1. AgCdCuGeS2Se2 [C2]: PET-OMAD-S+D3(BJ) (machine-learned potential) Hill-averaged shear modulus GH 17.36 GPa, modulus of elasticity (Hill average) 48.12 GPa, highest Gamma-point phonon wavenumber of the calculated cell 353.4 cm-1, enthalpy of mixing ΔH_mix from the I-4 end members AgCuCdGeSe4 and AgCuCdGeS4 4.350 meV atom⁻¹, ν_VRH 0.386, longitudinal sound speed in the polycrystalline material 4.093 km s⁻¹
2. AgCsKSb [P2_1/m], -3.6% (001) biaxial strain: r2SCAN+D3(BJ)+SOC E_strain 5.814 meV atom⁻¹, direction-averaged in-plane stress σip (positive for tension) -0.673 GPa